DFT results

compound & symmetry & case & method & remark & axial ⁹¹Zr hyperfine coupling b (A∥ = a + 2b) [MHz] \\
\hline
monoclinic ZrO2 & P21/c & Cr on Zr's site, charge -1, spin 3/2, about C1 symmetry, nucleus: Zr with 7 O at 2.05 to 2.31 Å, 3.3 Å from the atom with the most spin & DD-PBE0 on HSE06 geometries & hardly checked against measurements for such a metal; the isotropic part lacks core polarization & -0.33 \\